Simulation summary

We ran PBEsol on LiAgC2 (lithium silver carbide) [P-6m2] and found that its orientationally averaged effective hole mass (harmonic average) is 1.287 mₑ, its Voigt–Reuss–Hill shear modulus is 20.06 GPa, its aggregate Young's modulus Y (VRH) is 52.39 GPa, its elastic constant C11 is 34.11 GPa and its elastic constant C12 is 21.05 GPa.
We ran r²SCAN+rVV10 on ordered Sb2S1.5Te1.5 [Cm] and found that its orientationally averaged effective hole mass (harmonic average) is 0.353 mₑ.
We ran r2SCAN on Sc3YGaN5 (scandium yttrium gallium nitride) [Imm2] and found that its orientationally averaged effective hole mass (harmonic average) is 0.443 mₑ.
We ran LDA on ordered BiSn0.5Ge0.5SbTe4 [Pm] and found that its orientationally averaged effective hole mass (harmonic average) is 0.114 mₑ.
When BaPbSn2O6 (barium lead tin oxide) [Pmm2] (-1.5% (010) biaxial strain) is calculated with r2SCAN (remark: doubtful), the orientationally averaged effective hole mass (harmonic average) is 1.355 mₑ.
We ran rVV10 on CH3F [P21/c] (under 2 GPa) (remark: doubtful: the cells may differ in a second way, such as a distortion that only some of them made, so their differences needn't come from the stated change) and found that its orientationally averaged effective hole mass (harmonic average) is 2.070 mₑ.
When γ-N is calculated with rev-vdW-DF2 (remark: doubtful), the orientationally averaged effective hole mass (harmonic average) is 5.280 mₑ.
We ran r²SCAN+D3(BJ) on In2SeS [P-6m2] (+2% biaxial strain in the (0001) plane) and found that its orientationally averaged effective hole mass (harmonic average) is 0.214 mₑ, its energy relative to the unstrained structure is 6.073 meV/atom and its average in-plane stress (tensile positive) is 1.692 GPa.